Computed values

Compound & Space group & System & Functional & Integrated spin magnetization in the atom's Voronoi volume [electrons] \\
\hline
4H-SiC & P6$_3$mc, hexagonal & complex formed by the C vacancy and Mg incorporated on the Si sublattice, 4H polytype, charge +1, spin 1/2, on the hexagonal site of Si and the quasi-cubic site of C, about C1 symmetry, nucleus: Si with 4 C at 1.85 to 1.89 Å, 1.85 Å from the atom with the most spin, mean of 2 alike & PBEsol on HSE06 geometries & 0.010 \\